First-principles data

crystal & case & functional & remark & result \\
\hline
(Na, In)-codoped w-ZnO with Na on 25% and In on 25% of cation sites & zero external stress, random alloy modelled by one Zn24Na12In12O48 SQS, no domain walls & DFT (r2SCAN) & not checked against measurements; functionals disagree widely & piezoelectric coefficient e33 2.48 C m⁻² \\
polar orthorhombic (Pca21) ZrO2 with Ca on 6.25% of the cation sites and compensating vacancies on 3.12% of the O sites & (001) film at +2% biaxial strain, one quasi-random Zr30Ca2O62 cell, single domain, axis 1 the long one and 3 along the polarization as counted from fluorite & DFT (r2SCAN) & not checked against measurements; the polar phase is strongly distorted; functionals disagree widely & piezoelectric coefficient e33 -2.50 C m⁻² \\
polar Pca2₁ phase of Hf0.5Zr0.5O2 doped with N on 3.12% of anion sites and compensated by vacancies on 1.56% of O sites & one Hf16Zr16O61N2 quasi-random supercell as a single-domain (111) film, equibiaxial strain of -2%, Voigt axes set with 1 on the long axis and 3 on the polarization vector counted from the fluorite structure & DFT-PBEsol & not checked against measurements & piezoelectric coefficient e33 -1.44 C m⁻²; piezoelectric coefficient e31 -0.92 C m⁻²; piezoelectric coefficient e32 -1.49 C m⁻²; piezoelectric coefficient e15 -0.08 C m⁻²; piezoelectric coefficient e24 0.77 C m⁻² \\
K-doped polar orthorhombic Hf0.5Zr0.5O2 (Pca2₁) with K on 6.25% of cation sites and charge-compensating vacancies on 4.69% of O sites & 0 GPa, Hf15Zr15K2O61 quasirandom supercell, single configuration, single domain, 1-axis on the long axis, 3-axis on the polarization vector as defined from cubic fluorite & DFT (LDA) & not checked against measurements; a more distorted form of the stress-free polar phase is lower & piezoelectric coefficient e33 -1.39 C m⁻²; piezoelectric coefficient e31 -0.94 C m⁻²; piezoelectric coefficient e32 -1.64 C m⁻²; piezoelectric coefficient e15 -0.12 C m⁻²; piezoelectric coefficient e24 0.49 C m⁻² \\
Li-doped polar orthorhombic Hf0.5Zr0.5O2 (Pca2₁) with Li on 6.25% of cation sites and charge-compensating vacancies on 4.69% of O sites & 0 GPa, Hf15Zr15Li2O61 quasirandom supercell, single configuration, single domain, 1-axis on the long axis, 3-axis on the polarization vector as defined from cubic fluorite & DFT-PBEsol & not checked against measurements; the polar phase is strongly distorted; functionals disagree widely & piezoelectric coefficient e33 -0.02 C m⁻² \\
Pca2₁ HfO2 with Sr on 6.25% and Ta on 12.5% of the cation sites & 0 GPa, Hf26Ta4Sr2O64 quasirandom supercell, single configuration, single domain, 1-axis on the long axis, 3-axis on the polarization vector as defined from cubic fluorite & r2SCAN+rVV10 & not checked against measurements & piezoelectric coefficient e33 -1.18 C m⁻²; piezoelectric coefficient e31 -2.04 C m⁻²; piezoelectric coefficient e32 -1.64 C m⁻²; piezoelectric coefficient e15 -0.18 C m⁻²; piezoelectric coefficient e24 0.79 C m⁻² \\
Al/H co-substituted polar orthorhombic Hf0.5Zr0.5O2, Al at 3.12% of the cation sublattice and H at 1.56% of the anion sublattice & 0 GPa, Zr16Hf15AlO63H quasirandom supercell, single configuration, single domain, 1-axis on the long axis, 3-axis on the polarization vector as defined from cubic fluorite & r2SCAN+rVV10 & not checked against measurements & piezoelectric coefficient e33 -1.65 C m⁻²; piezoelectric coefficient e31 -1.65 C m⁻²; piezoelectric coefficient e32 -1.66 C m⁻²; piezoelectric coefficient e15 -0.26 C m⁻²; piezoelectric coefficient e24 0.68 C m⁻² \\
Al/H co-substituted polar orthorhombic HfO2, Al at 6.25% of the cation sublattice and H at 3.12% of the anion sublattice & 0 GPa, Hf30Al2O62H2 quasirandom supercell, single configuration, single domain, 1-axis on the long axis, 3-axis on the polarization vector as defined from cubic fluorite & DFT (r2SCAN) & not checked against measurements & piezoelectric coefficient e33 -1.56 C m⁻²; piezoelectric coefficient e31 -1.94 C m⁻²; piezoelectric coefficient e32 -1.47 C m⁻²; piezoelectric coefficient e15 -0.36 C m⁻²; piezoelectric coefficient e24 0.61 C m⁻² \\
polar orthorhombic (Pca21) HfO2 with C on 3.12% of the anion sites and compensating vacancies on 3.12% of the O sites & stress-free, Hf32C2O60 cell, single domain, axis 1 the long one and 3 along the polarization as counted from fluorite & r2SCAN+rVV10 & not checked against measurements & piezoelectric coefficient e33 -1.28 C m⁻²; piezoelectric coefficient e31 -1.35 C m⁻²; piezoelectric coefficient e32 -1.16 C m⁻²; piezoelectric coefficient e15 -0.04 C m⁻²; piezoelectric coefficient e24 0.69 C m⁻² \\
wurtzite-type ZnS with cadmium substituted on 4.17% of the cation sites & zero external stress, random alloy modelled by one Zn46Cd2S48 SQS, no domain walls & DFT (r2SCAN) & not checked against measurements & piezoelectric coefficient e33 0.18 C m⁻²; piezoelectric coefficient e31 -0.15 C m⁻²; piezoelectric coefficient e15 -0.11 C m⁻²; e31,f -0.21 C m⁻² \\